Computed values

crystal  symmetry  system  functional  remark  result
tetragonal Y2AsPO8  I-4m2, #119  -  vdW-DF-cx  -  volume 12.6 Å³ per atom
monoclinic titanium molybdenum nitride TiMoN2  C2/m, #12  (100)-plane biaxial strain: -0.8%  PBEsol  -  density of electronic states g(E) within roughly 0.4 eV on either side of the Fermi level 0.360 states/eV per atom; E_strained − E_unstrained 2.692 meV atom⁻¹; mean in-plane normal stress in the tension-positive convention -5.610 GPa
WMoO6  -  sheet  HSE06  doubtful  EA 7.55 eV
CsCl-type cesium auride  -  uniaxial [001] strain of +1.2%  SevenNet-l3i5+D3(BJ) (machine-learned potential)  -  E_strained − E_unstrained 0.317 meV atom⁻¹; σ_uniaxial (tensile > 0) 0.223 GPa
Tl3Ge  P63/mmc  on the lattice of Tl3Pb  LDA  doubtful  density of electronic states g(E) within roughly 0.2 eV on either side of the Fermi level 0.558 states/eV per atom
NbSSe  -  free-standing 2D crystal  PBE  doubtful  work function 5.98 eV
cadmium chloride  -  free-standing 2D crystal, ΔL/L0 = +3% along the in-plane direction orthogonal to a shortest lattice vector, other dimensions clamped  SevenNet-0+D3(BJ) (machine-learned potential)  -  E_strained − E_unstrained 3.265 meV atom⁻¹; uniaxial stress (tension positive) 0.783 N/m
trigonal Hg6S3Se2Te  P3m1, #156  -  PET-MAD-S 1.6 (machine-learned potential)  -  min. optical phonon freq. at Γ (imag. as negative) 15.20 cm-1
InCoO2  P41212  -  PBE+U  -  lattice constant a 5.888 Å; lattice parameter c 7.121 Å
MgNiF4  Cmmm  -  PBEsol  -  total magnetic moment per atom 0.33 μ_B/atom
rhombohedral bismuth manganese iron oxide Bi2MnFeO6  R3, #146  (0001)-plane biaxial strain: +3%  PBEsol  -  density of electronic states g(E) within roughly 0.2 eV on either side of the Fermi level 0.374 states/eV per atom; spin polarisation of the electronic states near the Fermi level -92.09 %; largest local spin magnetic moment μ_spin 3.481 Bohr magnetons; mean in-plane normal stress in the tension-positive convention 7.269 GPa
InGa5N6  P31m  +1% biaxial strain in the (10-10) plane  GFN1-xTB (tight binding)  -  volume 13.7 Å³ per atom